DFT results

Crystal	Symmetry	System	Functional	Result
TiRh2(100) surface	Pnma	10.5 Å thick layer	optB86b-vdW	DOS within ~0.2 eV of EF 0.801 states/eV per atom
Ge7S2Te5	Cm	As incorporated on the Te sublattice (site 3 of 5), 1 out of 15	DFT-r2SCAN	lattice constant a 7.908 Å; b lattice parameter 4.023 Å; lattice parameter c 23.24 Å; average nearest-neighbor distance at the 6-coordinate dopant site 2.868 Å; relative change in mean atomic volume -0.443 %